Simulation summary

- amorphous SiO<sub>2</sub> surface with an OH density of 4.1 nm⁻², reaction [C2F3O2]* + MoO2Cl2 → Cl* + [C2F3O2]MoO2Cl at a full inhibitor layer of CF3COOH (bound by CF3COOH + OH* → C2O2F3* + H2O; 3.4 per nm²), 1.45 nm² periodic slab, gas held at 10 Pa: transition-state theory on optB88-vdW//r2SCAN+rVV10 (remark: not checked against measurements; one patch of a glass that a learned potential made; the slab has a lower form; with estimated vibrations) log10 k<sub>fwd</sub> (k<sub>fwd</sub> in s⁻¹, adsorbed reactant) at 400 °C -0.7
- clean (110) facet of W, reaction SiH(NMe2)3 → SiH(NMe2)2* + NMe2* (SiH(NMe2)3 = tris(dimethylamino)silane) at a full inhibitor layer of butanethiol (bound by BuSH → C4H9* + S* + ½ H2; 2.7 per nm²), 1.48 nm² periodic slab, gas held at 10 Pa: transition-state theory on optB88-vdW//r2SCAN+rVV10 (remark: not checked against measurements; an unconfirmed saddle; the inhibitors move aside, over an unknown barrier; with estimated vibrations) log10 k<sub>fwd</sub> (k<sub>fwd</sub> in s⁻¹, adsorbed reactant) at 250 °C -10.6
- amorphous Al<sub>2</sub>O<sub>3</sub> surface with an OH density of 7.2 nm⁻², reaction O-H* + MoO2Cl2 → O-MoO2Cl* + HCl at a full inhibitor layer of aniline (bound by aniline + OH* → C6H6N* + H2O; 4.5 per nm²), 1.11 nm² periodic slab, gas held at 10 Pa: transition-state theory on optB88-vdW//r2SCAN+rVV10 (remark: not checked against measurements; an unconfirmed saddle; one patch of a glass that a learned potential made; the slab has a lower form; with estimated vibrations) log10 k<sub>fwd</sub> (k<sub>fwd</sub> in s⁻¹, adsorbed reactant) at 400 °C -1.6
- a-Si<sub>3</sub>N<sub>4</sub> slab terminated by NH<sub>2</sub> (4.3 nm⁻²) and NH (4.3 nm⁻²), reaction [C5H7O2]* + Ru(EtCp)(NC4H4) → EtCp* + [C5H7O2]Ru(NC4H4) (Ru(EtCp)(NC4H4) = (ethylcyclopentadienyl)(pyrrolyl)ruthenium) at a full inhibitor layer of acetylacetone (enol) (bound by Hacac + NH2* → C5H7O2* + NH3; 3.4 per nm²), less one molecule per cell,, 1.16 nm² periodic slab, gas held at 10 Pa: transition-state theory on ωB97M-V//r2SCAN+rVV10 (remark: not checked against measurements; from a constrained structure, not a true saddle; its edge-sharing tetrahedra may be unusually reactive; one patch of a glass that a learned potential made; the slab has a lower form; with estimated vibrations) log10 k<sub>fwd</sub> (k<sub>fwd</sub> in s⁻¹, adsorbed reactant) at 250 °C -51.7
- amorphous HfO2 with 6.7 OH per nm², reaction [C6H6N]* + HfCp(NMe2)3 → NMe2* + [C6H6N]Hf(C5H5)(NMe2)2 (HfCp(NMe2)3 = (cyclopentadienyl)tris(dimethylamido)hafnium) at a full inhibitor layer of aniline (bound by aniline + OH* → C6H6N* + H2O; 4.2 per nm²), 1.19 nm² cell, gas at 10 Pa: transition-state theory on HSE06-D3(BJ)//r2SCAN+rVV10 (remark: not checked against measurements; from a constrained structure, not a true saddle; one patch of a glass that a learned potential made; with estimated vibrations) log10 k<sub>fwd</sub> (k<sub>fwd</sub> in s⁻¹, adsorbed reactant) at 250 °C -27.3
- clean (110) facet of Mo, reaction MoO2Cl2 → MoO2Cl* + Cl* at a full inhibitor layer of acetylacetone (enol) (bound by Hacac → C5H7O2* + ½ H2; 3.3 per nm²), 1.54 nm² periodic slab, gas held at 10 Pa: transition-state theory on rev-vdW-DF2//r2SCAN+rVV10 (remark: not checked against measurements; an unconfirmed saddle; the adsorbed precursor is ionized, so this holds only at about one per cell; with estimated vibrations) log10 k<sub>fwd</sub> (k<sub>fwd</sub> in s⁻¹, adsorbed reactant) at 400 °C 1.3
- clean (0001) facet of Ru, reaction [C5H6O2]H* + RuCp2 → [C5H6O2]Ru(C5H5)* + CpH (RuCp2 = bis(cyclopentadienyl)ruthenium) at a full inhibitor layer of acetylacetone (enol) (bound by Hacac → C5H7O2* + ½ H2; 2.5 per nm²), 1.57 nm² periodic slab, gas held at 10 Pa: transition-state theory on rev-vdW-DF2//r2SCAN+rVV10 (remark: not checked against measurements; with estimated vibrations) log10 k<sub>fwd</sub> (k<sub>fwd</sub> in s⁻¹, adsorbed reactant) at 250 °C -10.7
- bare Cu(111), reaction HfCp(NMe2)3 → Hf(C5H5)(NMe2)2* + NMe2* (HfCp(NMe2)3 = (cyclopentadienyl)tris(dimethylamido)hafnium) at a full inhibitor layer of 1,3-dimethylimidazol-2-ylidene (bound by IMe → C5H7N2* + ½ H2; 3.4 per nm²), 1.48 nm² cell, gas at 10 Pa: transition-state theory on rev-vdW-DF2//r2SCAN+rVV10 (remark: not checked against measurements; a surface atom is drawn up, over an unknown barrier; from a constrained structure, not a true saddle; with estimated vibrations) log10 k<sub>fwd</sub> (k<sub>fwd</sub> in s⁻¹, adsorbed reactant) at 250 °C -22.2